First-principles data

Task: estimate the PBEsol on r2SCAN+rVV10 geometries result for (Al, Ta) co-doped rutile TiO2 with 1 Al and 1 Ta on Ti sites in 8 formula units (lowest arrangement found, (110) film at +2% biaxial strain, space group P1, the ideal rutile cell's axes a ≤ b) (remark: this method missed its lab check; for one orientation of the dopants).
Answer: ε∞ along a 6.45, high-frequency relative permittivity ε∞ in the b direction 6.45 and ε∞ (E ∥ c) 7.48

Q: What does r2SCAN+rVV10 give for a substrate-free Hf0.5Zr0.5O2 film with a thickness of 8 cation layers, cut parallel to the (011) plane of the polar Pca21 crystal (polar axis c, Hf and Zr in alternate planes, with 4 H2O taken up on each face and 1 × (H⁺ taken off on the positive face and H⁺ added on the negative face) per 37 Å² cell) (remark: not checked against measurements; some molecules are loosely bound and turn easily; sensitive to the arrangement of H; the k-mesh can miss a band edge)?
A: The bulk-referenced electron affinity (positive polarization face) is 2.53 eV and the electron affinity E_vac − EC (bulk EC, surface with negative bound polarization charge) is 1.27 eV.

Task: estimate the RPBE//rev-vdW-DF2 result for c-[C(C)CCCHCHCH]* → CCCHCHCHCC* on Ru(10-15).
Answer: transition-state energy relative to the adsorbed reactant 0.90 eV

Q: What does HSE06-D3(BJ)//r2SCAN+rVV10 give for the reaction Mo(CO)5* + H2 → Mo(CO)5(H2) (which leaves the surface) on AlN(0001), with NH2 on three in four of the top Al atoms and NH3 on the rest, carrying the product of Mo(CO)6 → Mo(CO)5* + CO (1.00 nm² cell) (remark: not checked against measurements; the polar slab has an unscreened field)?
A: The activation energy from the adsorbed state is 0.96 eV, the ETS relative to the separated reactants is 0.87 eV, the ΔEr for forming the adsorbed products from the non-interacting reactants is 0.33 eV, the ΔEr for non-interacting reactants going to non-interacting products is 0.85 eV and the desorption energy E_des of the gas-phase product is 0.51 eV.

Task: estimate the HSE06 on r2SCAN geometries result for an H atom (neighbours Zn at 1.71 Å (which has 3 O), Zn at 2.00 Å (5 O); nearest O at 2.22 and 2.42 Å) with the most spin in its sphere at interstitial H (charge 0; as H on metal; nearest metals Zn at 1.7 Å, Zn at 2.0 Å, Ga at 2.7 Å, Zn at 2.9 Å and In at 3.2 Å) in a-InGaZnO4 (remark: a learned potential made the glass; this form is never the stable one in HSE06).
Answer: s-channel spin population in the atom's projector augmented-wave sphere 0.255 electrons

Task: estimate the r2SCAN + T-matrix and Boltzmann transport result for P on Mg's site in MgO (Fm-3m) (charge +3, no free-carrier scattering, 1e20 defects/cm³) (remark: this method missed its lab check on dopants that give free carriers; the defect's scattering is probably a little low).
Answer: lattice thermal conductivity κL at 300 K including only the force-constant perturbation of the defect 42.1 W/(m K)

Task: estimate the LAK on r2SCAN geometries result for an O atom (bonded to 1 In, 1 Ga and 2 Zn; 2.62 Å from the defect) at interstitial H (charge -1; as H on metal; nearest metals In at 1.8 Å, Ga at 2.4 Å, In at 2.6 Å, In at 3.2 Å and Zn at 3.4 Å) in amorphous 2:1:1 indium-gallium-zinc oxide (remark: such values missed their lab check; a learned potential made the glass; usually not the lowest form at this charge; includes a lasting rearrangement of the glass; the sign means little, as η is near 1).
Answer: ¹⁷O C_Q -2.48 MHz

Q: What does r2SCAN+rVV10 give for the reaction AsH3(g) → AsH2* + H* (dissociative adsorption) at the two atoms of one dimer (bare Si and bare Si) on clean Si0.5Ge0.5(001)-2×1 (2.46 nm² cell) (remark: this method missed its lab check on barriers; one random arrangement of the alloy)?
A: The activation barrier relative to the adsorbed state is 0.71 eV, the ETS relative to separated reactants is -0.37 eV and the reverse reaction barrier is 2.09 eV.

Q: What does PBEsol on r2SCAN geometries give for Co migration by the vacancy mechanism in TiTaN2 (I41/amd) (an ordered alloy, on N's site, paired with a vacancy of N) (remark: not checked against measurements; activation energies built on it missed their lab check)?
A: The activation energy for migration in three dimensions is 2.46 eV and the energy of the highest solute–vacancy exchange transition state above the lowest-energy solute–vacancy pair is 2.03 eV.

Task: estimate the rev-vdW-DF2 result for Cl(ads) on Ti5Si3(0001), Si/Ti-terminated (remark: this method missed its lab check on binding energies; the program warned about an electronic state).
Answer: Gibbs adsorption energy within the harmonic approximation at 200 °C and 10 Pa -4.07 eV, Gibbs adsorption energy within the harmonic approximation at 300 °C and 10 Pa -3.86 eV and Gibbs adsorption energy within the harmonic approximation at 400 °C and 10 Pa -3.64 eV

Q: What does LAK on r2SCAN geometries give for an O atom (bonded to 2 In and 1 Zn; to 2 In and 2 Zn without the defect; 1.77 Å from the defect) at interstitial H (charge -1; as a hydroxyl; nearest metals Zn at 2.6 Å, In at 2.8 Å, In at 2.9 Å, In at 3.1 Å and In at 3.1 Å) in amorphous In-Ga-Zn oxide (In:Ga:Zn = 5:1:3) (remark: such values missed their lab check; a learned potential made the glass; metals trap two of the electrons, and in HSE06 such forms are almost never as stable as charge +1; includes a lasting rearrangement of the glass)?
A: The ¹⁷O C_Q is 3.27 MHz.

Q: What does r2SCAN meta-GGA give for an O atom (bonded to 2 Ga and 1 Zn; 3.78 Å from the defect) at an O vacancy (charge +2; the missing O was bonded to 1 In and 2 Ga; nearest metals Ga at 2.1 Å, Ga at 2.3 Å, Ga at 2.5 Å, In at 2.9 Å and Ga at 2.9 Å) in amorphous 1:4:1 indium-gallium-zinc oxide (remark: not checked against measurements; a learned potential made the glass; without the cell's charged background, about 0.2 eV higher per unit of positive charge; with the core hole its sign may differ)?
A: The O 1s BE shift (initial state only) vs. mean O BE of the defect-free film is -0.21 eV and the initial-state O 1s core-level binding energy shift relative to the same atom in the defect-free structure is -0.11 eV.